Simulation summary

At the LDA level, a 2D sheet of ZnSnO3 (bilayer, 0° twist, O atop O) shows a binding energy per unit area between the two layers of 0.239 J/m².
According to r²SCAN+D3(BJ), a 2D sheet of CaMgSbI (two monolayers in the same orientation, iodine above antimony) has a binding energy per unit area between the two layers of 0.180 J/m².
According to rVV10, a 2D sheet of Mg2Ga2S5 (bilayer, 0° twist, S atop S) has a binding energy per unit area between the two layers of 0.205 J/m².
At the r²SCAN+D4 level, a 2D sheet of LuOBr (double layer, interlayer rotation 180°, Br at the O top site) shows a binding energy per unit area between the two layers of 0.172 J/m².
At the r²SCAN+rVV10 level, a 2D sheet of PbAt2 (two monolayers in the same orientation, astatine above lead) shows a binding energy per unit area between the two layers of 0.192 J/m².
According to r²SCAN+rVV10, a 2D sheet of Pb2Bi2S5 (double layer, interlayer rotation 180°, S–S eclipsed across the interface) has a binding energy per unit area between the two layers of 0.149 J/m².
According to CHGNet 0.3.0+D3(BJ) (machine-learned potential), a sheet of InGaSSe2 (two layers, parallel, Se over Se) has a binding energy per unit area between the two layers of 0.248 J/m².
According to LDA, a 2D sheet of GaSe (180°-twisted bilayer with Se directly above non-interfacial Se) has a binding energy per unit area between the two layers of 0.153 J/m².
At the rev-vdW-DF2 level, a 2D sheet of Sc2Se3 (bilayer, 0° twist, Se atop Se) shows a binding energy per unit area between the two layers of 0.204 J/m².
According to r²SCAN+D3(BJ), a sheet of InGaSe2 (two layers, parallel, Se over Se) has a binding energy per unit area between the two layers of 0.160 J/m².
According to r²SCAN+D3(BJ), a 2D sheet of ordered AgBr0.5I0.5 (bilayer, 0° twist, I at the hollow site) has a binding energy per unit area between the two layers of 0.236 J/m².
According to LDA, a 2D sheet of SiP (two monolayers in the same orientation, phosphorus above silicon) has a binding energy per unit area between the two layers of 0.173 J/m².
According to r²SCAN+D3(BJ), a 2D sheet of Sb2SSe2 (double layer, interlayer rotation 180°, Se at the S top site) has a binding energy per unit area between the two layers of 0.317 J/m².
At the rVV10 level, a 2D sheet of NiO2 (bilayer, 0° twist, O over deeper-lying O) shows a binding energy per unit area between the two layers of 0.387 J/m².